Calculated properties

Crystal & Symmetry & Case & measured & Theory & Electron affinity [eV] \\
\hline
(0001)-oriented lithium bismuthide surface & P6$_{3}$/mmc, hexagonal & film 17.0 angstroms in thickness & - & PBE & 2.37 \\
β-Ge3N4 & P63/m & (0001) surface, 7.7 Å film & - & LDA & 5.49 \\
tetradymite-type Sb2SeTe2 & R-3m & sheet, 2 layers & - & rSCAN & 4.33 \\
SnGeF$_{4}$ & P2$_{1}$, monoclinic & 2D sheet, 2-layer slab & - & r2SCAN+rVV10+SOC & 2.46 \\
(100)-oriented GaAlN$_{2}$ surface & Pmn2$_{1}$, orthorhombic & film 7.9 angstroms in thickness & - & PBE & 3.61 \\
(100)-oriented Pb$_{2}$SSe surface & P4/nmm, tetragonal & film 8.5 angstroms in thickness & - & r2SCAN & 3.26 \\
KYC4 & C2/m & (010) surface, 9.7 Å film & - & LDA & 3.43 \\
(11$\bar{2}$0)-oriented wurtzite aluminum phosphide surface & - & film 9.7 angstroms in thickness & - & optB86b-vdW & 4.06 \\
(010)-oriented LiAgCo$_{2}$O$_{4}$ surface & C2/m, monoclinic & film 5.7 angstroms in thickness & - & PBE & 4.22 \\
Al4P3N & - & sheet & - & PBEsol & 4.08 \\
3R-gallium selenide & - & 2D sheet, 3-layer slab & GaSe (phase not stated): electron affinity 3.35 eV & HSE06+D4 & 3.72 \\
(001)-oriented K$_{2}$MgH$_{2}$F$_{2}$ surface & I4/mmm, tetragonal & film 13.3 angstroms in thickness & - & HSE06@PBE & 0.70 \\